crystal  system  method  remark  result
amorphous In-Ga-Zn oxide (In:Ga:Zn = 2:1:2)  O atom (bonded to 2 In and 1 Zn at 1.93 to 2.19 Å), defect-free, quenched sample 5  LAK on r2SCAN geometries  such values missed their lab check; a learned potential made the glass  C_Q(¹⁷O) 4.99 MHz
Ga2O3 in the amorphous phase  O atom (bonded to 3 Ga; 2.92 Å from the defect) at an O vacancy with one H 2.9 Å away (charge -1; as H on metal; the missing O was bonded to 3 Ga; the metals nearest to the vacant site are Ga at 1.3 Å, Ga at 1.6 Å, Ga at 2.6 Å, Ga at 3.5 Å and Ga at 3.5 Å)  r²SCAN  such values missed their lab check; a learned potential made the glass; metals trap two of the electrons  C_Q(¹⁷O) 6.54 MHz; asymmetry parameter η of the electric field gradient tensor 0.19
amorphous phase of In-Ga-Zn-O with 4:1:1 cation stoichiometry  O atom (bonded to 4 In; 2.88 Å from the defect) at an O vacancy (charge 0; the missing O was bonded to 2 In and 1 Ga; nearest metals Ga at 1.6 Å, In at 1.8 Å, In at 2.5 Å, In at 3.3 Å and In at 3.5 Å)  r²SCAN  such values missed their lab check; a learned potential made the glass  C_Q(¹⁷O) 1.56 MHz; asymmetry parameter η of the electric field gradient tensor 0.43
amorphous ternary oxide containing gallium and zinc in a mole ratio of 1 to 1  O atom (bonded to 1 Ga and 3 Zn; 3.58 Å from the defect) at interstitial H (charge -1; as a hydroxyl; nearest metals Zn at 2.5 Å, Ga at 2.6 Å, Ga at 2.6 Å, Zn at 2.7 Å and Zn at 2.9 Å)  r²SCAN  such values missed their lab check; a learned potential made the glass; metals trap two of the electrons  C_Q(¹⁷O) -3.22 MHz; asymmetry parameter η of the electric field gradient tensor 0.60
amorphous phase of In-Ga-Zn-O with 1:3:2 cation stoichiometry  O atom (bonded to 1 Ga and 3 Zn at 1.87 to 2.19 Å), defect-free, quenched sample 8  r2SCAN with semicore states  such values missed their lab check; a learned potential made the glass  C_Q(¹⁷O) -3.09 MHz
amorphous phase of In-Ga-Zn-O with 2:3:1 cation stoichiometry  O atom (bonded to 2 In and 1 Ga; 2.46 Å from the defect) at interstitial H (charge +1; as a hydroxyl; nearest metals In at 2.5 Å, In at 2.6 Å, In at 2.8 Å, In at 2.9 Å and Ga at 3.1 Å)  LAK on r2SCAN geometries  such values missed their lab check; a learned potential made the glass  C_Q(¹⁷O) 5.26 MHz
amorphous Ga-Zn oxide (Ga:Zn = 1:2)  O atom (bonded to 1 Ga and 3 Zn; 3.31 Å from the defect) at an O vacancy holding one H (charge -1; as H on metal; the missing O was bonded to 1 Ga and 3 Zn; nearest metals Zn at 1.3 Å, Ga at 1.7 Å, Zn at 2.0 Å, Zn at 2.1 Å and Zn at 3.2 Å)  LAK on r2SCAN geometries  such values missed their lab check; a learned potential made the glass; it may ionize in a larger cell; metals trap two of the electrons, and in HSE06 such forms are almost never as stable as charge +1  C_Q(¹⁷O) 3.32 MHz
amorphous ternary oxide containing indium and gallium in a mole ratio of 1 to 5  O atom (bonded to 2 In and 1 Ga; 3.09 Å from the defect) at interstitial H (charge -1; as a hydroxyl; nearest metals Ga at 2.5 Å, In at 2.7 Å, Ga at 2.7 Å, Ga at 2.9 Å and Ga at 2.9 Å)  r²SCAN  such values missed their lab check; a learned potential made the glass; metals trap two of the electrons, and in HSE06 such forms are almost never as stable as charge +1  C_Q(¹⁷O) 5.91 MHz; asymmetry parameter η of the electric field gradient tensor 0.83
amorphous ternary oxide containing gallium and zinc in a mole ratio of 2 to 1  O atom (bonded to 2 Ga and 1 Zn at 1.82 to 1.93 Å), defect-free, quenched sample 6  r2SCAN with semicore states  such values missed their lab check; a learned potential made the glass  C_Q(¹⁷O) 3.64 MHz
amorphous ternary oxide containing indium and gallium in a mole ratio of 2 to 1  O atom (bonded to 3 In and 1 Ga; 2.57 Å from the defect) at an O vacancy holding one H (charge -1; as H on metal; the missing O was bonded to 2 In and 1 Ga; nearest metals In at 1.6 Å, Ga at 1.8 Å, In at 2.2 Å, In at 3.5 Å and In at 3.5 Å)  r²SCAN  such values missed their lab check; a learned potential made the glass; it may ionize in a larger cell; metals trap two of the electrons, and in HSE06 such forms are almost never as stable as charge +1  C_Q(¹⁷O) -2.84 MHz; asymmetry parameter η of the electric field gradient tensor 0.51
amorphous In-Ga oxide (In:Ga = 1:2)  O atom (bonded to 3 Ga; 3.18 Å from the defect) at an O vacancy with two H 3.5 and 4.1 Å away (charge 0; as two H on metals; the missing O was bonded to 1 In and 2 Ga; the metals nearest to the vacant site are Ga at 2.0 Å, In at 2.0 Å, Ga at 2.3 Å, In at 3.0 Å and In at 3.5 Å)  LAK on r2SCAN geometries  such values missed their lab check; a learned potential made the glass  C_Q(¹⁷O) 6.04 MHz
amorphous phase of In-Ga-Zn-O with 1:4:1 cation stoichiometry  O atom (bonded to 3 Ga; 3.95 Å from the defect) at interstitial H (charge -1; as a hydroxyl; nearest metals Zn at 2.4 Å, Ga at 2.5 Å, In at 2.6 Å, Zn at 2.7 Å and Zn at 2.7 Å)  HSE06 on r2SCAN geometries  such values missed their lab check; a learned potential made the glass; it may ionize in a larger cell; metals trap two of the electrons, and in HSE06 such forms are almost never as stable as charge +1  C_Q(¹⁷O) 4.40 MHz
low-density non-crystalline InGaZnO4 (mass density 4.75 g/cm³)  O atom (bonded to 2 Ga and 1 Zn; 2.80 Å from the defect) at an O vacancy holding two H (charge 0; as two H on metals; the missing O was bonded to 1 In and 3 Zn; nearest metals Zn at 1.8 Å, In at 1.9 Å, Zn at 2.0 Å, Zn at 3.2 Å and Zn at 3.2 Å)  r²SCAN  such values missed their lab check; a learned potential made the glass; includes a lasting rearrangement of the glass; the sign means little, as η is near 1  C_Q(¹⁷O) 4.77 MHz; asymmetry parameter η of the electric field gradient tensor 0.97
amorphous In-Zn oxide (In:Zn = 2:1)  O atom (bonded to 2 In and 2 Zn at 2.00 to 2.13 Å), defect-free, quenched sample 8  LAK on r2SCAN geometries  such values missed their lab check; a learned potential made the glass  C_Q(¹⁷O) -2.36 MHz
amorphous In-Zn oxide (In:Zn = 1:3)  O atom (bonded to 1 In and 3 Zn; to 1 In and 2 Zn without the defect; 2.77 Å from the defect) at an O vacancy holding one H (charge +1; as H on metal; the missing O was bonded to 1 In and 3 Zn; nearest metals Zn at 1.8 Å, Zn at 2.0 Å, In at 2.4 Å, Zn at 2.5 Å and Zn at 3.0 Å)  HSE06 on r2SCAN geometries  such values missed their lab check; a learned potential made the glass; the sign means little, as η is near 1  C_Q(¹⁷O) 3.06 MHz
amorphous ternary oxide containing indium and gallium in a mole ratio of 1 to 1  O atom (bonded to 3 Ga at 1.85 to 1.89 Å), defect-free, quenched sample 8  LAK on r2SCAN geometries  such values missed their lab check; a learned potential made the glass  C_Q(¹⁷O) 4.21 MHz
amorphous phase of In-Ga-Zn-O with 10:1:1 cation stoichiometry  O atom (bonded to 4 In; 2.77 Å from the defect) at an O vacancy holding one H (charge -1; as H on metal; the missing O was bonded to 2 In and 1 Ga; nearest metals In at 1.6 Å, In at 2.1 Å, Ga at 2.4 Å, Zn at 3.6 Å and In at 3.9 Å)  r²SCAN  such values missed their lab check; a learned potential made the glass; it may ionize in a larger cell; metals trap two of the electrons, and in HSE06 such forms are almost never as stable as charge +1  C_Q(¹⁷O) -2.48 MHz; asymmetry parameter η of the electric field gradient tensor 0.34
amorphous In-Ga-Zn oxide (In:Ga:Zn = 3:1:1)  O atom (neighbours Ga at 1.86 Å (which has 4 O), In at 2.03 Å (4 O), Zn at 2.07 Å (4 O); 2.88 Å from the defect) at an O vacancy (charge +2; the missing O was bonded to 4 In; nearest metals In at 2.2 Å, In at 2.5 Å, In at 2.6 Å, In at 2.7 Å and In at 3.1 Å)  LAK on r2SCAN geometries  such values missed their lab check; a learned potential made the glass  C_Q(¹⁷O) 4.11 MHz; asymmetry parameter η of the electric field gradient tensor 0.76
amorphous phase of In-Ga-Zn-O with 2:1:3 cation stoichiometry  O atom (bonded to 2 In, 1 Ga and 1 Zn; to 2 In, 1 Ga and 2 Zn without the defect; 2.90 Å from the defect) at an O vacancy (charge 0; the missing O was bonded to 3 In and 1 Zn; nearest metals Zn at 1.9 Å, In at 1.9 Å, In at 2.1 Å, In at 2.3 Å and Ga at 3.3 Å)  r²SCAN  such values missed their lab check; a learned potential made the glass  C_Q(¹⁷O) -2.23 MHz; asymmetry parameter η of the electric field gradient tensor 0.44
amorphous In-Ga oxide (In:Ga = 3:1)  O atom (bonded to 1 In and 2 Ga at 1.82 to 2.29 Å), defect-free, quenched sample 5  r2SCAN with semicore states  such values missed their lab check; a learned potential made the glass  C_Q(¹⁷O) 4.33 MHz
amorphous Ga-Zn oxide (Ga:Zn = 1:5)  O atom (bonded to 1 Ga and 2 Zn; 3.68 Å from the defect) at an O vacancy (charge +2; the missing O was bonded to 1 Ga and 3 Zn; nearest metals Zn at 2.0 Å, Zn at 2.4 Å, Zn at 2.6 Å, Ga at 2.6 Å and Zn at 3.0 Å)  HSE06 on r2SCAN geometries  such values missed their lab check; a learned potential made the glass  C_Q(¹⁷O) 3.49 MHz
amorphous Ga-Zn oxide (Ga:Zn = 5:1)  O atom (of a hydroxyl; neighbours Ga at 2.02 Å (which has 5 O), Ga at 2.04 Å (5 O); H at 0.967 Å; 0.97 Å from the defect) at interstitial H (charge -1; as a hydroxyl; nearest metals Ga at 2.4 Å, Ga at 2.5 Å, Ga at 2.9 Å, Ga at 3.0 Å and Ga at 3.2 Å)  LAK on r2SCAN geometries  such values missed their lab check; a learned potential made the glass; metals trap two of the electrons; includes a lasting rearrangement of the glass  C_Q(¹⁷O) -7.51 MHz; asymmetry parameter η of the electric field gradient tensor 0.12
amorphous phase of In-Ga-Zn-O with 2:1:1 cation stoichiometry  O atom (bonded to 2 In and 1 Zn; 3.37 Å from the defect) at an O vacancy holding one H (charge -1; as H on metal; the missing O was bonded to 2 In and 1 Ga; nearest metals In at 2.0 Å, In at 2.1 Å, Ga at 2.1 Å, Zn at 2.7 Å and Zn at 3.2 Å)  LAK on r2SCAN geometries  such values missed their lab check; a learned potential made the glass; it may ionize in a larger cell; metals trap two of the electrons, and in HSE06 such forms are almost never as stable as charge +1  C_Q(¹⁷O) -4.61 MHz
amorphous phase of In-Ga-Zn-O with 3:2:1 cation stoichiometry  O atom (bonded to 4 In at 2.07 to 2.30 Å), defect-free, quenched sample 6  LAK on r2SCAN geometries  such values missed their lab check; a learned potential made the glass  C_Q(¹⁷O) -1.48 MHz
amorphous ternary oxide containing indium and zinc in a mole ratio of 5 to 1  O atom (bonded to 2 In and 2 Zn; 2.50 Å from the defect) at an O vacancy holding one H (charge +1; as H on metal; the missing O was bonded to 3 In and 1 Zn; nearest metals In at 1.8 Å, In at 2.0 Å, Zn at 2.2 Å, In at 2.4 Å and In at 3.4 Å)  r²SCAN  such values missed their lab check; a learned potential made the glass; includes a lasting rearrangement of the glass; the sign means little, as η is near 1  C_Q(¹⁷O) -2.99 MHz; asymmetry parameter η of the electric field gradient tensor 0.93
amorphous In-Zn oxide (In:Zn = 1:1)  O atom (neighbours Zn at 1.95 Å (which has 4 O), Zn at 1.97 Å (4 O), In at 2.09 Å (6 O), In at 2.47 Å (5 O); 2.95 Å from the defect) at an O vacancy holding one H (charge +1; as H on metal; the missing O was bonded to 1 In and 2 Zn; nearest metals Zn at 1.7 Å, Zn at 1.9 Å, In at 2.2 Å, Zn at 3.3 Å and Zn at 3.5 Å)  r²SCAN  such values missed their lab check; a learned potential made the glass; the sign means little, as η is near 1  C_Q(¹⁷O) 2.28 MHz; asymmetry parameter η of the electric field gradient tensor 0.80
amorphous In-Ga-Zn oxide (In:Ga:Zn = 1:2:1)  O atom (bonded to 2 Ga and 1 Zn; to 2 Ga and 2 Zn without the defect; 2.73 Å from the defect) at an O vacancy holding two H (charge +2; as one H on metal and a hydroxyl; the missing O was bonded to 2 Ga and 1 Zn; nearest metals Ga at 1.6 Å, Zn at 2.7 Å, Ga at 2.8 Å, Ga at 2.8 Å and Ga at 3.1 Å)  LAK on r2SCAN geometries  such values missed their lab check; a learned potential made the glass  C_Q(¹⁷O) 3.52 MHz
amorphous phase of In-Ga-Zn-O with 1:3:6 cation stoichiometry  O atom (bonded to 1 Ga and 2 Zn; 2.77 Å from the defect) at an O vacancy (charge +2; the missing O was bonded to 1 Ga and 2 Zn; nearest metals Zn at 2.3 Å, Zn at 2.4 Å, Ga at 2.5 Å, Zn at 2.9 Å and Ga at 3.0 Å)  r²SCAN  such values missed their lab check; a learned potential made the glass  C_Q(¹⁷O) 5.10 MHz; asymmetry parameter η of the electric field gradient tensor 0.50
In2O3 in the amorphous phase  O atom (bonded to 4 In; 3.84 Å from the defect) at an O vacancy (charge +2; the missing O was bonded to 4 In; nearest metals In at 2.3 Å, In at 2.5 Å, In at 2.5 Å, In at 2.7 Å and In at 3.7 Å)  LAK on r2SCAN geometries  such values missed their lab check; a learned potential made the glass  C_Q(¹⁷O) 2.74 MHz
amorphous In-Zn oxide (In:Zn = 1:2)  O atom (bonded to 2 In and 2 Zn; 2.87 Å from the defect) at an O vacancy (charge +2; the missing O was bonded to 2 In and 2 Zn; nearest metals Zn at 2.2 Å, In at 2.5 Å, In at 2.6 Å, Zn at 2.7 Å and Zn at 3.1 Å)  HSE06 on r2SCAN geometries  such values missed their lab check; a learned potential made the glass  C_Q(¹⁷O) 5.60 MHz
amorphous phase of In-Ga-Zn-O with 5:1:3 cation stoichiometry  O atom (bonded to 2 In and 2 Zn; 3.43 Å from the defect) at an O vacancy holding one H (charge -1; as H on metal; the missing O was bonded to 2 In and 2 Zn; nearest metals Zn at 1.7 Å, Zn at 2.0 Å, In at 2.3 Å, In at 2.4 Å and Ga at 3.5 Å)  HSE06 on r2SCAN geometries  such values missed their lab check; a learned potential made the glass; it may ionize in a larger cell; metals trap two of the electrons, and in HSE06 such forms are almost never as stable as charge +1  C_Q(¹⁷O) 1.51 MHz